Computed values

Ni(001)/YF3(111) stack
functional: r2SCAN+rVV10 with HSE06 band edges
electron barrier: 3.97 eV

trigonal La2O3(0001) contacted by hexagonal Ti2InN(0001)
functional: r2SCAN+rVV10 with HSE06 band edges
remark: this method failed a lab check: a barrier's change between two metals on one substrate
electron barrier: 0.743 eV
hole barrier: 4.53 eV

half-Heusler LiZnN(110) contacted by TaN(10-10) [P-6m2]
functional: r2SCAN+rVV10 with HSE06 band edges
remark: this method failed a lab check: a barrier's change between two metals on one substrate
electron barrier: 0.287 eV
hole barrier: 1.61 eV

cubic InAs(110) contacted by 1T'-MoTe2(001)
functional: r2SCAN+rVV10 with HSE06 band edges
remark: this method failed a lab check: a barrier's change between two metals on one substrate
electron barrier: 0.0215 eV
hole barrier: 0.269 eV

wurtz-kesterite Ag2ZnSiS4(010) contacted by fcc Au(111)
functional: r2SCAN+rVV10 with HSE06 band edges
remark: this method failed a lab check: a barrier's change between two metals on one substrate
electron barrier: 1.59 eV
hole barrier: 1.39 eV

cubic Ge(100) contacted by fcc Ni(100)
functional: r2SCAN+rVV10 with HSE06 band edges
remark: this method failed a lab check: a barrier's change between two metals on one substrate
electron barrier: 0.662 eV
hole barrier: 0.00913 eV
measured: Ni on Ge: Schottky barrier for electrons = 0.49 eV (300 K)

cubic Rb2O(111) contacted by orthorhombic HfTe5(010)
functional: r2SCAN+rVV10 with HSE06 band edges
remark: this method failed a lab check: a barrier's change between two metals on one substrate
electron barrier: 2.02 eV
hole barrier: 0.731 eV

R-3m LiPb(11-20) on Pm-3m KZnF3(110), fit 2
functional: r2SCAN+rVV10 with HSE06 band edges
remark: this method failed a lab check: a barrier's change between two metals on one substrate
electron barrier: 0.873 eV
hole barrier: 5.50 eV